First-principles data

[r2SCAN] Ga1 P1, Sb substitutional on Ga, charge-neutral (remark: its structure depends on the supercell's size): distance from Sb to P (the nearest P) = 2.61 Å, stretching force constant between Sb and P (the nearest P) = 6.5 eV/Å², distance from Sb to P (the 2nd to 4th nearest P) = 2.65 Å, stretching force constant between Sb and P (the 2nd to 4th nearest P) = 4.1 eV/Å²
[transition-state theory on ωB97M-V//PBE0-D3(BJ)] gas-phase reaction Zr(OiPr)4 → Zr(OH)(OiPr)3 + propene (remark: not checked against measurements): log10 of the high-pressure rate constant in s⁻¹ (200 °C) = -16.5, log10 of the high-pressure rate constant in s⁻¹ (300 °C) = -11.2, log10 of the high-pressure rate constant in s⁻¹ (400 °C) = -7.5
[r2SCAN with HSE06 band edges] orthorhombic ordered Hf0.5Zr0.5O2 (space group No. 65), W interstitial defect (remark: a lower state may be missing; spin-orbit coupling matters here, and is left out; less sure for a partly filled d or f shell; the host's gap may be too narrow): transition level above valence band (+3/+2) = 3.10 eV, transition level below conduction band (+3/+2) = 2.20 eV, transition level above valence band (+2/+1) = 3.57 eV, transition level below conduction band (+2/+1) = 1.73 eV, transition level above valence band (+1/0) = 3.92 eV, transition level below conduction band (+1/0) = 1.38 eV
[r2SCAN+rVV10] P42/nmc tetragonal ZrO2, Yb on 12.5% of cation sites, compensating O vacancies on 3.12% of O sites, fully relaxed Zr28Yb4O62 supercell, one special quasi-random structure (remark: this method missed its lab check): energy relative to the polar Pca21 phase = -38.0 meV per formula unit
[ωB97M-V/SMD//B3LYP-D4] Si–O bond cleavage in Si(OH)F2-OSiH3 (SiO2 cluster model) by HO2⁻ in aqueous solution with the anion's O–O bond left intact, with 3 extra explicit water molecules and 1 M etchant, via an associative route (remark: this method missed its lab check): Gibbs energy barrier at 25 °C (largest rise from the reactants or any minimum reached first, even off the path) = 84.8 kJ/mol, log10 of the Eyring rate per bond in s⁻¹ (25 °C, 1 mol/L of etchant) = -2.1, log10 of the second-order Eyring rate constant per bond in L mol⁻¹ s⁻¹ (25 °C, dilute limit) = 7.2
[ωB97M-V//PBE0-D3(BJ)] gas-phase reaction ZnMe(NHiPr) → ZnMe(NH2) + propene (remark: not checked against measurements): activation enthalpy at 298 K (one step) = 265.6 kJ/mol, Gibbs energy of activation at 298 K and 1 bar (one step) = 269 kJ/mol, Gibbs energy of activation at 500 K and 1 bar (one step) = 272 kJ/mol, Gibbs energy of activation at 700 K and 1 bar (one step) = 274 kJ/mol
[LC-ωPBE-D3(BJ)/SMD//B3LYP-D4] the aqueous cleavage of the Zr-N bond of ZrF3-NHZr(OH)3 (a cluster model of the oxidised surface of a nitride of Zr) by OH⁻, 3 further explicit waters, etchant at 1 mol/L, hydrolysis (remark: this method missed its lab check; includes the metal's uptake of water; the metal may hold too few waters; forms with a further bridge, which can be much lower, were left out): Gibbs energy of the reactant complex relative to the separated reactants (25 °C) = -187.3 kJ/mol, Gibbs energy of the transition state relative to the separated reactants (Zr-N breaks, 25 °C) = -141.3 kJ/mol, Gibbs energy of the product complex relative to the separated reactants (25 °C) = -245.0 kJ/mol
[transition-state theory on r2SCAN+rVV10] amorphous Ta2O5 with 4.7 OH per nm², reaction O-H* + HfCp(OMe)3 → O-Hf(C5H5)(OMe)2* + MeOH (HfCp(OMe)3 = (cyclopentadienyl)trimethoxohafnium), 1.27 nm² cell, gas at 10 Pa (remark: not checked against measurements; one patch of a glass that a learned potential made; the slab has a lower form; with estimated vibrations): Arrhenius activation energy of desorption of the gaseous product (250 °C) = 1.03 eV, log10 of the prefactor of desorption of the gaseous product in s⁻¹ (250 °C) = 19.7, log10 of the rate constant of desorption of the gaseous product in s⁻¹ (250 °C) = 9.7
[transition-state theory on r2SCAN-D4//PBE0-D3(BJ)] gas-phase reaction AsH2Ph → AsH + C6H6 (remark: not checked against measurements; the program warned about an electronic state; the products need a change of spin): log10 of the high-pressure rate constant in s⁻¹ (200 °C) = -6.9, log10 of the high-pressure rate constant in s⁻¹ (300 °C) = -3.3, log10 of the high-pressure rate constant in s⁻¹ (400 °C) = -0.8
[transition-state theory on r2SCAN+rVV10] bare molybdenum(110), Mo(CO)6 adsorbed on a full inhibitor layer of pivalic acid (bound by tBuCOOH → C5H9O* + O* + ½ H2; 2.6 per nm²), less one molecule per cell,, 1.54 nm² periodic slab, gas held at 10 Pa (remark: not checked against measurements; with estimated vibrations): log10 of the equilibrium fractional coverage by the intact molecule, ignoring reactions (250 °C) = -7.3
[ωB97X-D3(BJ)] vapor-phase SiCl2 insertion into a bond of NbI5 producing Nb(SiCl2I)I4 (remark: the bond is only partly broken in the product): Nb-I distance (broken bond, in the product) = 3.06 Å, Nb-I Mayer bond order (broken bond, in the product) = 0.51, Nb-Si distance (new bond in the product) = 2.56 Å, Nb-Si Mayer bond order (new bond in the product) = 0.91, Si-I distance (new bond in the product) = 2.46 Å, Si-I Mayer bond order (new bond in the product) = 0.95
[rev-vdW-DF2] F overlayer of adatoms on Si-terminated NbSi2(10-12), surface cell area 1.53 nm² (remark: not checked against measurements; the surface itself rearranges; may be far too high, as forms that rebuild the surface were set aside): mean formation energy per adsorbate (16.3 per nm², against F2(g)) = -3.87 eV, mean formation energy per adsorbate (17.6 per nm², against F2(g)) = -3.86 eV, mean formation energy per adsorbate (19.6 per nm², against F2(g)) = -3.78 eV
[DD-r2SCAN + one-dimensional multiphonon theory with HSE06 coupling] monoclinic Ga1 In1 O4 Zn1 (space group No. 10), pair made of an O vacancy defect and a Ga vacancy defect, ordered-cation model, O site with local environment Ga×2, Zn×2, mean 1.99 Å, N↑ − N↓ equivalent to 2 μB at q = +1 and 1 μB at q = 0 (remark: one charge is never the lowest (negative U); from an extrapolated curve; other routes probably dominate; depends on where the coupling is taken; such values missed their lab check badly, and real capture can be far faster): direct multiphonon capture cross-section at 300 K (electron capture at charge +1) = 2.9e-18 cm²
[optB88-vdW//rev-vdW-DF2] SiF2I2* dissociation to SiFI2* + F* on Ni-terminated δ-Ni2Si(100) (cell axes ordered b < a < c) (remark: not checked against measurements): reaction energy (each species adsorbed separately) = -0.61 eV
[r2SCAN-D4/SMD//B3LYP-D4] Si-O bond cleavage in Si(OH)3-OB(OH)2 (a borosilicate glass cluster model) by HF with H3O⁺ in aqueous solution, explicit solvation by 3 extra waters, 1 molar etchant in preassociated form, associative channel (remark: this method missed its lab check): Gibbs energy barrier at 25 °C (largest rise from the reactants or any minimum reached first) = 53.3 kJ/mol, log10 of the Eyring rate per bond in s⁻¹ (25 °C, 1 mol/L of preassociated etchant) = 3.5
[PBEsol on r2SCAN+rVV10 geometries] perovskite-type SrTiO3 in which lanthanum replaces 1 of the strontium atoms and aluminum replaces 1 of the titanium atoms in 4 formula units, lowest-energy configuration found, (001) film under +3% biaxial strain, space group P1, pseudocubic axes with a ≤ b (remark: not checked against measurements; for one orientation of the dopants): mean Born effective charge of Ti along a = 5.90 e, mean Born effective charge of Ti along b = 5.84 e, mean Born effective charge of Ti along c = 6.58 e, mean Born effective charge of Al along a = 3.94 e, mean Born effective charge of Al along b = 3.90 e, mean Born effective charge of Al along c = 3.97 e
[HSE06 on r2SCAN+rVV10 geometries] polar orthorhombic (Pca21) HfO2 with Y on 6.25% of the cation sites and Ta on 6.25% of the cation sites, stress-free, one quasi-random Hf28Y2Ta2O64 cell, lowest unconstrained path found for polarization reversal in 32 formula units: calculated band gap (at the transition state) = 5.28 eV
[transition-state theory on r2SCAN+rVV10] bare tungsten(110), reaction Ru(PhEt)(Et-chd) → C16H21Ru* + H* (by C-H scission; Ru(PhEt)(Et-chd) = (1-ethyl-1,4-cyclohexadiene)(ethylbenzene)ruthenium), 1.13 nm² periodic slab, gas held at 10 Pa (remark: this method missed its lab check on sticking probabilities; crowded by its periodic images; the adsorbed molecule has a nearly broken bond): log10 of the net rate per site in s⁻¹, ignoring competing reactions (150 °C) = 4.2, log10 of the net rate per site in s⁻¹, ignoring competing reactions (250 °C) = 4.1, log10 of the net rate per site in s⁻¹, ignoring competing reactions (350 °C) = 4.1, log10 of the net rate per site in s⁻¹, ignoring competing reactions (450 °C) = 4.0
[PBE0-D3(BJ)/SMD//B3LYP-D4] the aqueous cleavage of the Mo-O bond of MoO2(OH)-OMoO2OH (a cluster model of MoO3) by two HF, 3 further explicit waters, etchant at 1 mol/L, its parts already together, a path on which the metal first binds the new group (remark: this method missed its lab check; the metal has fewer neighbors than in many solids, so may react far more easily than its film; the metal may hold too few waters; ωB97M-V's barriers on metals are below measured ones; forms with a further bridge, which can be much lower, were left out): Gibbs energy barrier at 25 °C (largest rise from the reactants or any minimum reached first) = 27.7 kJ/mol, log10 of the Eyring rate per bond in s⁻¹ (25 °C, 1 mol/L of preassociated etchant) = 7.9
[RPBE] Nb ad-cluster of 5 atoms on Cu(111), lowest-energy isomer identified, without surface reaction (remark: the same calculation in r2SCAN+rVV10 missed its lab check): binding energy per atom against isolated adatoms (positive if bound) = 1.94 eV, energy to detach one atom as an isolated adatom = 2.12 eV, energy per atom relative to the bulk metal = 1.49 eV, binding energy per atom against free atoms (positive if bound) = 4.90 eV, energy to split into adsorbed clusters of 3 and 2 atoms = 2.01 eV
[r2SCAN+rVV10] monolayer MoS2, with one top S in 16 missing, etch step SOCl2(g) → Cl (on 3 Mo) + SOCl (near the surface, with no covalent bond to it) (SOCl2 breaking its S-Cl bond), 1.40 nm² cell: Cl-S distance at the transition state (a bond that the reaction breaks) = 2.37 Å
[r2SCAN+rVV10] monoclinic (P21/c) ZrO2 with La on 12.5% of the cation sites, Ge on 6.25% of the cation sites and compensating vacancies on 3.12% of the O sites, stress-free, one quasi-random Zr26La4Ge2O62 cell: mean Born effective charge of La = 4.33 e, mean Born effective charge of Zr = 5.22 e, mean Born effective charge of Ge = 4.26 e, mean Born effective charge of O = -2.61 e
[ωB97M-V//ωB97X-D3(BJ)] gaseous C2H5Br, name: bromoethane: Br 4p share of the orbital emptied by vertical ionization = 92 %, H 1s share of the orbital emptied by vertical ionization = 5 %, root-mean-square radius of the orbital emptied by vertical ionization = 1.4 Å
[ωB97M-V//ωB97X-D3(BJ)] gaseous SnH3Cl, name: chlorotrihydridotin: change in the cation's energy on relaxing from the neutral's geometry = -0.42 eV
[harmonic transition-state theory on rev-vdW-DF2] reaction TiCpCl* → Ti(Cp)* + Cl* on Si-terminated TiSi(210) (axes b < c < a) (remark: this method missed its lab check on barriers): log10 of the forward rate constant in s⁻¹ (200 °C) = 3.0, log10 of the forward rate constant in s⁻¹ (300 °C) = 4.9, log10 of the forward rate constant in s⁻¹ (400 °C) = 6.2, log10 of the backward rate constant in s⁻¹ (300 °C, per site at unit coverages) = 12.6
[r2SCAN+rVV10] MFM capacitor at V = 0 (film: Pca21 Hf0.5Zr0.5O2 (001), both electrodes: Mo (110)), 8 cation planes thick, ordered alloy, bcc Mo strained to fit the film, single domain, polarization counted from cubic fluorite, with Si in place of all the outermost cations at its top interface, polarized toward the top interface, at the interface that the polarization points away from (remark: not checked against measurements; an interface reacted): distance from the film's outermost cations to the electrode's first plane = 2.77 Å, buckling of the electrode's first plane = 0.29 Å, Bader charge of the nearer half of the electrode = 2.96 e/nm², mean Bader charge of the film's outermost O = -1.25 e, greatest height of the film's O beyond its outermost cations = 1.46 Å
[ωB97M-V/SMD//B3LYP-D4] cleavage of the Ge–Si bond by aqueous OH⁻ in the GeH(SiH3)2-SiH3 cluster model of SiGe, adduct-free direct pathway, 1 M etchant, 3 added explicit waters (remark: this method missed its lab check): Gibbs energy of the reactant complex relative to the separated reactants (25 °C) = 30.9 kJ/mol, Gibbs energy of the intermediate relative to the separated reactants (with the bond broken and a new group on the center, 25 °C) = 112.6 kJ/mol, Gibbs energy of the second transition state relative to the separated reactants (H transfer, 25 °C) = 127.3 kJ/mol, Gibbs energy of the product complex relative to the separated reactants (25 °C) = 35.6 kJ/mol
[r2SCAN+rVV10] Cl-terminated Si(001)-(2×1) with one subsurface Ge atom directly below the reaction site, reaction SiCl2(g) + Cl* → SiCl3* (insertion in a surface bond) at a surface Si atom, 2.36 nm² surface cell (remark: not checked against measurements): activation barrier (from the adsorbed state) = 0.30 eV, transition-state energy (relative to the separated reactants) = 0.03 eV, reverse barrier = 1.70 eV, overall barrier (largest rise from any state to a later one) = 0.30 eV
[RPBE on rescaled r2SCAN geometries] tetragonal Mo1 Si2 (space group No. 139), freestanding (001) thin film (t = 3.13 nm), 24 atomic planes, both surfaces ending in Si 1.29 Å above the adjacent Mo plane as cut (remark: not checked against measurements): excess energy over the bulk crystal (0 K) = 0.118 eV/atom, excess energy per nominal surface area (0 K) = 2.17 J/m²
[r2SCAN-D4//PBE0-D3(BJ)] gaseous MnCl: energy of the broken-symmetry quintet relative to the septet = 77.6 kJ/mol
[r2SCAN+rVV10] a free-standing (101) film of 3 cation layers cut from non-polar orthorhombic (Pbcn) HfO2, indexed on a 4.9 × 5.7 × 5.2 Å cell, bare (remark: not checked against measurements; the film left that phase as it relaxed, and what it became depends on the search): excess energy per surface area (mean of both faces, relative to the crystal) = 1.596 J/m², energy relative to the bulk monoclinic (P21/c) phase = 1475.6 meV per cation, magnitude of the difference between its faces' vacuum levels = 0.01 eV
[CCSD(T)-corrected RPA+rSE//r2SCAN+rVV10] Mo(CO)6(ads) on β-Si3N4(0001), surface termination 6.0 OH/nm² + 6.0 NH/nm², 0.67 intact molecules per nm² (remark: not checked against measurements; the cluster correction is less sure than usual; the surface is metastable, as it has a lower form): adsorption energy (negative if bound) = -0.60 eV